Simulation summary

formula, symmetry, system, method, "energy of the lowest conduction band near the k-point (0, 0.32, 0) above the valence-band top [eV]", "energy of the lowest conduction band near the k-point (0, 0.3, 0.24) above the valence-band top [eV]", "energy of the lowest conduction band near the k-point (0, 0.43, 0.1) above the valence-band top [eV]", "energy of the lowest conduction band near the k-point (0, 0.22, 0) above the valence-band top [eV]", "energy of the lowest conduction band near the k-point (0, 0, 0.37) above the valence-band top [eV]"
SnSe₁₋ₓTeₓ (x = 0.375), Pnma, random-alloy phase, HSE06, 1.00, 1.16, 1.29, 1.32, 1.33